Compound, Space group, Case, Functional, Result
trigonal ordered Zn0.5Hg0.5Te, "P3m1, no. 156", on the lattice of CdHgTe2, DFT-PBEsol, mean distance to the nearest neighbour 2.770 Å; mean distance from the Zn site to its 4 nearest neighbours 2.766 Å
TiSnS4, -, "sheet, -2.4% biaxial strain in its plane", DFT-PBE, mean distance to the nearest neighbour 2.467 Å; height between the outermost atoms 2.979 Å; shortest distance from S to its first shell of neighbours 2.439 Å; longest distance from S to its first shell of neighbours 2.595 Å
rhombohedral ordered In0.25Al0.75P, "R3m, no. 160", "+1.5% biaxial strain in the (10-10) plane, other dimensions held", DFT-PBE, mean distance to the nearest neighbour 2.424 Å; shortest distance from In to its first shell of neighbours 2.520 Å; longest distance from In to its first shell of neighbours 2.608 Å
Ag3Ga3S2Se4, -, ultrathin sheet, DFT-PBEsol, mean distance to the nearest neighbour 2.370 Å; height between the outermost atoms 6.519 Å; lattice constant a 3.808 Å; lattice constant b 17.01 Å; mean distance from the Ag site to its 4 nearest neighbours 2.605 Å
wurtzite GaN, "P63mc, no. 186", +5.4% shear strain between [0001] and [11-20], DFT-PBE, mean distance to the nearest neighbour 1.958 Å; shortest distance from N to its first shell of neighbours 1.958 Å; longest distance from N to its first shell of neighbours 1.980 Å
trigonal MoS2, "P-3m1, no. 164", on the lattice of MoSe2, rev-vdW-DF2, mean distance to the nearest neighbour 2.444 Å; mean distance from the S site to its 3 nearest neighbours 2.444 Å
trigonal ordered WSe1.75Te0.25, "P3m1, no. 156", "+3% biaxial strain in the (0001) plane, other dimensions held", PBE+D3(BJ), mean distance to the nearest neighbour 2.574 Å; shortest distance from Te to its first shell of neighbours 2.720 Å; longest distance from Te to its first shell of neighbours 2.720 Å
hexagonal BN, -, "+2% biaxial strain in the (0001) plane, other dimensions held", rev-vdW-DF2, mean distance to the nearest neighbour 1.478 Å; shortest distance from B to its first shell of neighbours 1.478 Å; longest distance from B to its first shell of neighbours 1.478 Å
trigonal InGaAlP3, "P3m1, no. 156", "+2% biaxial strain in the (0001) plane, other dimensions held", DFT-PBEsol, mean distance to the nearest neighbour 2.409 Å; shortest distance from Ga to its first shell of neighbours 2.382 Å; longest distance from Ga to its first shell of neighbours 2.442 Å
hexagonal Sn3Hf3P5N3, "P-6, no. 174", on the lattice of Sn3Ge3P5N3, DFT-PBEsol, mean distance to the nearest neighbour 2.202 Å; mean distance from the Hf site to its 2 nearest neighbours 1.988 Å
LiAlO2, P41212, "+1.6% biaxial strain in the (001) plane, other dimensions held", DFT-PBEsol, mean distance to the nearest neighbour 1.821 Å; shortest distance from Li to its first shell of neighbours 1.970 Å; longest distance from Li to its first shell of neighbours 2.078 Å
Sb2S3, -, "ultrathin sheet, +1.6% biaxial strain in its plane", DFT-PBE, mean distance to the nearest neighbour 2.518 Å; height between the outermost atoms 6.522 Å; shortest distance from Sb to its first shell of neighbours 2.491 Å; longest distance from Sb to its first shell of neighbours 2.808 Å